DFT results

Q: What does PBEsol give for KMnVF6 (P312) ((0001)-plane biaxial strain: -3%)?
A: The largest spin moment on one atom is 4.511 μB, the energy relative to the unstrained cell is 5.293 meV/atom and the mean in-plane stress, positive in tension is -2.153 GPa.

Task: estimate the LDA result for C6H14N4O6 (P2_1/c) ((100)-plane biaxial strain: +1.5%) (remark: doubtful).
Answer: hole mass (harmonic mean over directions) 5.977 m_e

Q: What does HSE06 give for ZrCu6Al (P4/mmm) (lattice fixed to that of ZrPt6Al)?
A: The bulk modulus is 68 GPa.

Q: What does OFR2 give for PtTe2 (P-3m1) (+1% biaxial strain in the (0001) plane) (remark: doubtful)?
A: The mean Fermi velocity is 5.136 10⁵ m/s.

Task: estimate the PET-OMAD-S (machine-learned potential) result for HfMoNb (I4mm).
Answer: volume 17.8 Å³ per atom

Task: estimate the HSE06+D3 result for C6H18BGaO (P2_1/c) (2 GPa).
Answer: longest distance from O to its first shell of neighbours 1.448 Å and change in volume -12.80 %

Task: estimate the r2SCAN result for Sc4Ag2HgAl (R-3m).
Answer: energy of formation -0.41 eV per atom

Q: What does PBEsol give for ZnSn4Se5 (R-3m)?
A: The density of states within about 0.2 eV of the Fermi level is 0.067 states/eV per atom.

Task: estimate the PBEsol result for RuCuAl (Imma).
Answer: density of states within about 0.2 eV of the Fermi level 0.835 states/eV per atom, spin polarisation near the Fermi level -15.50 % and largest spin moment on one atom 0.432 μB

Q: What does r2SCAN give for Sr2AgPd3Al4 (P-4m2)?
A: The energy of formation is -0.64 eV per atom.

Q: What does HSE06 give for Ti2Nb2CrN5 (R-3m) (R-3m chemical order, 43% hetero-pairs)?
A: The net moment is 0.23 μB per atom.

Q: What does PET-OMat-S (machine-learned potential) give for RuAgCu2 (P2/m) ((001)-plane biaxial strain: +2.4%)?
A: The energy relative to the unstrained cell is 14.80 meV/atom and the mean in-plane stress, positive in tension is 6.693 GPa.

Q: What does LDA give for MnNi2 (Immm) (remark: not the ground state)?
A: The density of states within about 0.2 eV of the Fermi level is 1.658 states/eV per atom, the mean Fermi velocity is 2.045 10⁵ m/s, the spin polarisation near the Fermi level is 45.94 % and the largest spin moment on one atom is 1.336 μB.

Q: What does PBEsol give for PdNi2Sn (P4/mmm) (remark: without LO-TO splitting)?
A: The top optical phonon is 249 cm⁻¹.

Q: What does AM05 give for LiCu4S4 (P-3m1)?
A: The energy of formation is -0.38 eV per atom.

Task: estimate the HSE06 result for ScPtCu2 (P4/mmm).
Answer: theoretical band gap 0.00 eV